Q: What does DFT (r2SCAN) give for tetragonal Ra$_{2}$ScO$_{3}$F (#107)?
A: The electron DOS effective mass is 0.71 m_e, the conduction band effective density of states N$_{c}$ at 300 K is 1.5e+19 cm⁻³, the ΔE to next CB is 0.38 eV, the effective mass of a hole (m*$_{h}$) is 3.1 m_e, the m$_{dh}$* is 6.4 m_e and the valence band effective density of states N$_{v}$ at 300 K is 4.1e+20 cm⁻³.

Q: What does DFT (r2SCAN) give for hexagonal La$_{3}$CrWO$_{6}$S$_{3}$ (#176)?
A: The electron DOS effective mass is 16 m_e, the conduction band effective density of states N$_{c}$ at 300 K is 1.7e+21 cm⁻³, the energy offset of the next same-spin conduction band is 0.00 eV, the effective mass of a hole (m*$_{h}$) is 2.0 m_e, the m$_{dh}$* is 2.2 m_e and the valence band effective density of states N$_{v}$ at 300 K is 8.2e+19 cm⁻³.

Q: What does DFT (r2SCAN) give for rhombohedral ordered Na$_{0.625}$Li$_{0.375}$Br (#166)?
A: The electron DOS effective mass is 0.34 m_e, the conduction band effective density of states N$_{c}$ at 300 K is 5.1e+18 cm⁻³, the ΔE to next CB is 1.29 eV, the effective mass of a hole (m*$_{h}$) is 2.2 m_e, the m$_{dh}$* is 6.6 m_e and the valence band effective density of states N$_{v}$ at 300 K is 4.2e+20 cm⁻³.

Task: estimate the r2SCAN+rVV10 result for rhombohedral FrAmCl$_{6}$ (#166).
Answer: electron DOS effective mass 5.3 m_e, conduction band effective density of states N$_{c}$ at 300 K 3e+20 cm⁻³, energy offset of the next same-spin conduction band 0.04 eV, effective mass of a hole (m*$_{h}$) 4.6 m_e, m$_{dh}$* 8.2 m_e and valence band effective density of states N$_{v}$ at 300 K 5.9e+20 cm⁻³

Q: What does r2SCAN+rVV10 give for tetragonal Mg$_{3}$SnSe$_{4}$ (#121)?
A: The electron DOS effective mass is 0.97 m_e, the conduction band effective density of states N$_{c}$ at 300 K is 2.4e+19 cm⁻³, the ΔE to next CB is 0.00 eV, the effective mass of a hole (m*$_{h}$) is 0.84 m_e, the m$_{dh}$* is 3.8 m_e and the valence band effective density of states N$_{v}$ at 300 K is 1.9e+20 cm⁻³.

Q: What does r2SCAN+rVV10 give for monoclinic C$_{6}$H$_{14}$N$_{4}$O$_{6}$ (#14)?
A: The electron DOS effective mass is 14 m_e, the conduction band effective density of states N$_{c}$ at 300 K is 1.4e+21 cm⁻³, the ΔE to next CB is 0.00 eV, the effective mass of a hole (m*$_{h}$) is 8.3 m_e, the m$_{dh}$* is 8.6 m_e and the valence band effective density of states N$_{v}$ at 300 K is 6.3e+20 cm⁻³.

Task: estimate the DFT (r2SCAN) result for triclinic YAg$_{2}$GaS$_{4}$ (#1).
Answer: electron DOS effective mass 0.32 m_e, conduction band effective density of states N$_{c}$ at 300 K 4.6e+18 cm⁻³, ΔE to next CB 0.86 eV, effective mass of a hole (m*$_{h}$) 1.3 m_e, m$_{dh}$* 1.5 m_e and valence band effective density of states N$_{v}$ at 300 K 4.7e+19 cm⁻³

Task: estimate the DFT (r2SCAN) result for triclinic AuSbF$_{6}$ (#2).
Answer: electron DOS effective mass 0.86 m_e, conduction band effective density of states N$_{c}$ at 300 K 2e+19 cm⁻³, ΔE to next CB 3.27 eV, effective mass of a hole (m*$_{h}$) 6.8 m_e, m$_{dh}$* 8.2 m_e and valence band effective density of states N$_{v}$ at 300 K 5.9e+20 cm⁻³

Task: estimate the r2SCAN+rVV10 result for BaAg2SiSe2S2 (Fmm2).
Answer: electron DOS effective mass 0.22 m_e, conduction band effective density of states N$_{c}$ at 300 K 2.6e+18 cm⁻³, ΔE to next CB 1.65 eV, effective mass of a hole (m*$_{h}$) 0.49 m_e, m$_{dh}$* 0.49 m_e and valence band effective density of states N$_{v}$ at 300 K 8.6e+18 cm⁻³

Q: What does DFT (r2SCAN) give for cubic NaCu$_{3}$TiSe$_{4}$ (#215)?
A: The electron DOS effective mass is 3.9 m_e, the conduction band effective density of states N$_{c}$ at 300 K is 2e+20 cm⁻³, the ΔE to next CB is 0.23 eV, the effective mass of a hole (m*$_{h}$) is 0.88 m_e, the m$_{dh}$* is 2.1 m_e and the valence band effective density of states N$_{v}$ at 300 K is 7.4e+19 cm⁻³.

Task: estimate the r2SCAN+U+rVV10 result for trigonal Cr$_{3}$TeBr$_{7}$ (#156).
Answer: electron DOS effective mass 4.1 m_e, conduction band effective density of states N$_{c}$ at 300 K 2.1e+20 cm⁻³, energy offset of the next same-spin conduction band 0.18 eV, effective mass of a hole (m*$_{h}$) 3.0 m_e, m$_{dh}$* 5.2 m_e and valence band effective density of states N$_{v}$ at 300 K 3e+20 cm⁻³

Q: What does r2SCAN+rVV10 give for KGdMnS3 (Cmcm)?
A: The electron DOS effective mass is 3.7 m_e, the conduction band effective density of states N$_{c}$ at 300 K is 1.8e+20 cm⁻³, the energy offset of the next same-spin conduction band is 0.07 eV, the effective mass of a hole (m*$_{h}$) is 3.1 m_e, the m$_{dh}$* is 4.1 m_e and the valence band effective density of states N$_{v}$ at 300 K is 2.1e+20 cm⁻³.

Task: estimate the r2SCAN+rVV10 result for tetragonal C$_{2}$H$_{12}$N$_{6}$O$_{8}$S$_{2}$Zn (#122).
Answer: electron DOS effective mass 0.62 m_e, conduction band effective density of states N$_{c}$ at 300 K 1.2e+19 cm⁻³, ΔE to next CB 0.59 eV, effective mass of a hole (m*$_{h}$) 10 m_e, m$_{dh}$* 14 m_e and valence band effective density of states N$_{v}$ at 300 K 1.3e+21 cm⁻³

Task: estimate the r2SCAN+rVV10 result for monoclinic Tl(NH$_{3}$)$_{2}$Cl (#15).
Answer: electron DOS effective mass 2.2 m_e, conduction band effective density of states N$_{c}$ at 300 K 8.4e+19 cm⁻³, ΔE to next CB 0.47 eV, effective mass of a hole (m*$_{h}$) 1.6 m_e, m$_{dh}$* 2.5 m_e and valence band effective density of states N$_{v}$ at 300 K 9.9e+19 cm⁻³

Q: What does r2SCAN+rVV10 give for orthorhombic Rb$_{7}$O$_{2}$BrCl$_{2}$ (#44)?
A: The electron DOS effective mass is 0.45 m_e, the conduction band effective density of states N$_{c}$ at 300 K is 7.5e+18 cm⁻³, the ΔE to next CB is 0.81 eV, the effective mass of a hole (m*$_{h}$) is 5.1 m_e, the m$_{dh}$* is 5.5 m_e and the valence band effective density of states N$_{v}$ at 300 K is 3.2e+20 cm⁻³.

Task: estimate the r2SCAN+U result for monoclinic NaBaFe$_{2}$F$_{9}$ (#14).
Answer: electron DOS effective mass 38 m_e, conduction band effective density of states N$_{c}$ at 300 K 5.9e+21 cm⁻³, energy offset of the next same-spin conduction band 0.01 eV, effective mass of a hole (m*$_{h}$) 15 m_e, m$_{dh}$* 9.2 m_e and valence band effective density of states N$_{v}$ at 300 K 7.1e+20 cm⁻³